Sc3Ir2Co (P-3m1) by DFT-r2SCAN -> magnetic moment 0.09 Bohr magnetons per atom
orthorhombic MgNiSi (Pnma, orthorhombic), (110)-oriented surface, t_film = 10.1 Å by MS-B86bl -> vacuum work function 4.10 eV
La2Hf3O9 (I23), neutral O vacancy (site 2 of 2), 28-atom cell, from the pure elements by r²SCAN+rVV10 -> defect formation enthalpy ΔHf 6.08 eV
tetragonal ordered Mg0.5Hg0.5Se (I-42d, tetragonal), (110)-oriented surface, t_film = 4.2 Å by HSE12 -> calculated direct gap Eg,dir 3.111 eV
Al2Se3 (Imm2), (110) surface, 18.1 Å film by DFT-r2SCAN -> CBM depth below vacuum 3.91 eV
rhombohedral Mo2W2Cr9 (R3m, rhombohedral) by DFT-HSE06 -> mean density of states in a window of roughly ±0.4 eV centred on EF 0.676 states/eV per atom, enthalpy of mixing ΔH_mix from the R-3m end members W4Cr9 and Mo4Cr9 -0.582 meV per atom
orthorhombic GeAs2 (Pbam, orthorhombic), atomically thin sheet, thickness of 2 layers by r²SCAN+D3(BJ)-ATM -> cleaving energy 0.32 J m⁻²
rhombohedral Na3VO3S (R3c, rhombohedral), Cl_{S} defect, substituted fraction x = 1/4 by DFT-r2SCAN -> net spin magnetization integrated over the cell 0.999 μ_B, max. atomic spin moment ms 0.830 μ_B
Mg5AgZn2 (I4/mcm), Cd substituting for Zn, 12.5% Cd by HSE03 -> mean density of states in a window of roughly ±0.4 eV centred on EF 0.304 states/eV per atom
orthorhombic ScGe3 (Cmcm, orthorhombic), neutral N_{i} defect, scandium-rich, 32 atoms/cell by r²SCAN+D3(BJ) (remark: doubtful: it includes the strain energy of another functional's geometry) -> defect formation enthalpy ΔHf 0.47 eV
trigonal NbCoTe2 (P3m1, trigonal), atomically thin sheet, layer count 1 by TM (remark: doubtful) -> IP 4.85 eV
tetragonal Nb7Mo (I4/mmm, tetragonal), (100)-oriented surface, t_film = 9.2 Å by DFT-PBEsol -> vacuum work function 4.55 eV